Simulation summary

[BEEF-vdW on rev-vdW-DF2 geometries] (0001) face of bare cobalt, ordered monolayer of the carboxylic acid C19H38O2 (R-COOH → RCOO* + ½ H2, R = octadecyl), 4.76 × 10¹⁴ molecules/cm², 1 per cell (remark: not checked against measurements): grafting energy per molecule from the vapour onto the ungrafted surface (favourable when negative) = -1.87 eV, substrate work function before coating = 5.14 eV
[DFT-r2SCAN] 4H-SiC in P63mc, Mg on Si's site next to Si on C's site, 4H polytype, charge +4, Cs symmetry, local vibrational mode: the highest of 2 found about its light atoms, mostly of atoms other than the defect's Si, in a phonon gap (remark: further local modes may be missing): squared amplitude of the normalized mass-weighted eigenvector on a C atom 1.97 Å from the defect Si = 0.53, E_kin(atom)/E_kin(mode) for Si at 2.44 Å from the defect's Si (higher ratio of 2 such atoms) = 0.08, mode localisation by kinetic energy fraction on the more weakly participating of 2 Si neighbours 2.44 Å from the defect's Si = 0.07, squared amplitude of the normalised mass-weighted eigenvector on a C atom 1.82 Å from the defect Si, larger of 2 such values = 0.07, lesser of the fractional contributions to the mode kinetic energy from the 2 C neighbours 1.82 Å away from the Si of the defect = 0.06
[HSE06 at r2SCAN's lattice] wurtzite GaN in P63mc, hexagonal, Fe on the Ga site paired with Mg on the Ga site (Fe_{Ga}–Mg_{Ga}), Cs-symmetric defect, net charge -1: mean Mg–N distance (defect Mg to 4 N neighbours) = 2.040 Å
[HSE06-D3(BJ)//r2SCAN+rVV10] H-terminated Ge(001)-(2×1), neutral Se atom on Ge's site, slab model with a 1.28 nm² lateral cell (remark: r2SCAN+rVV10 missed its lab check; its electronic state is in doubt): E_seg from the 9th to the 1st (top) atomic layer with that site's H going to the gas as ½ H2, negative if favorable = -1.32 eV